According to GGA-PBEsol, the band of the bend of OH bonded to Si (mixed with the Si-O stretch of OH bonded to Si; bend of OH bonded to B; the highest in wavenumber of 3 such; 2 modes per cell) at the reacting site before the step B-O-H* + HfCl4 → B-O-HfCl3* + HCl (earlier: BCl3 binds at O-H and loses Cl as HCl, then H2O replaces the grafted group's Cl with OH, releasing HCl (twice)) on α-cristobalite SiO2(101) slab bearing 4.9 single silanols (≡Si-OH) per square nanometer of surface (simulation cell of 1.6 nm²) (remark: not checked against measurements; rough, from few k-points) has an IIR per cell (in-plane, x + y) of 170 km/mol.